Calculated properties

| crystal | symmetry | system | theory | remark | lowest stable charge [e] |
|---|---|---|---|---|---|
| ZnTe | F-43m | Si on Zn's site | DD-RSH-CAM | a charge may not be stable | -2 |
| AlSb | F-43m | nitrogen at an interstitial site | HSE06 hybrid DFT | a lower state may be missing; this method missed its lab check | -3 |
| alpha-As2Se3 | - | boron at an interstitial site | r2SCAN+rVV10 with HSE06 band edges | a lower state may be missing | -1 |
| 2H-MoS2 | P63/mmc | Ce on Mo's site | r2SCAN+rVV10 with HSE06 band edges | not checked against measurements | -2 |
| monoclinic ZrO2 | - | ruthenium at an interstitial site | HSE06 hybrid DFT | a lower state may be missing; this method missed its lab check | -2 |
| HfZrO4 | P21 | Y on Zr's site, an ordered alloy | r2SCAN with HSE06 band edges | this method missed its lab check | -1 |
| m-HfO2 | - | chromium dopant on a hafnium site | HSE06 hybrid DFT | this method missed its lab check | -2 |
| bixbyite In2O3 | Ia-3 | Ag on In's site, on the 24d site with 6 O neighbours at a mean 2.19 Å | HSE06 hybrid DFT | - | -1 |
| 3C-SiC | - | nitrogen at an interstitial site | HSE06 hybrid DFT | a lower state may be missing; a charge may not be stable; this method missed its lab check | -1 |
| Si-I | - | boron at an interstitial site | r2SCAN with HSE06 band edges | a lower state may be missing; a further charge may be stable | -1 |
| MgAl2O4 spinel | Fd-3m | nitrogen dopant on an oxygen site | HSE06 hybrid DFT | not checked against measurements | -1 |
| zinc-blende GaSb | F-43m | copper at an interstitial site | DD-RSH-CAM | a lower state may be missing; the guest may have taken a host atom's site; this method missed its lab check | -1 |
| rhombohedral AlF3 | - | molybdenum dopant on an aluminum site | DD-RSH-CAM | - | -1 |
| ordered Ge0.25Si0.75 | P-4m2 | manganese dopant on a germanium site, an ordered alloy | DD-RSH-CAM | this method missed its lab check | -1 |
| trigonal Te | P3121 | chromium at an interstitial site | HSE06 hybrid DFT | a lower state may be missing; a further charge may be stable; this method missed its lab check | 0.00 |
| 2H-WS2 | P63/mmc | Be on W's site | DD-RSH-CAM | a lower state may be missing | -2 |
| alpha-Al2O3 | R-3c | copper dopant on an aluminum site | r2SCAN with HSE06 band edges | this method missed its lab check | -2 |
| zinc-blende Ge0.5Si0.5 | F-43m | manganese dopant on a germanium site | DD-RSH-CAM | a charge may not be stable; this method missed its lab check | -2 |
| gamma-InSe | - | tungsten at an interstitial site | HSE06 hybrid DFT | a lower state may be missing; a charge may not be stable; a further charge may be stable; this method missed its lab check | -1 |
| wurtzite CdSe | P63mc | nitrogen at an interstitial site | HSE06 hybrid DFT | a lower state may be missing; a charge may not be stable; this method missed its lab check | -1 |
| ordered In0.125Al0.875N | Cm | phosphorus at an interstitial site, an ordered alloy | r2SCAN with HSE06 band edges | a lower state may be missing | -1 |
| ceria (CeO2) | - | arsenic dopant on an oxygen site | r2SCAN with HSE06 band edges | a lower state may be missing; a further charge may be stable; this method missed its lab check | 1 |
| rutile SnO2 | P42/mnm | gold at an interstitial site | DD-RSH-CAM | a lower state may be missing; a further charge may be stable; this method missed its lab check | 0.00 |
| Si2ON2 | Cmc21 | rhenium dopant on a silicon site | DD-RSH-CAM | the carriers may be the host's own; a charge may not be stable | -4 |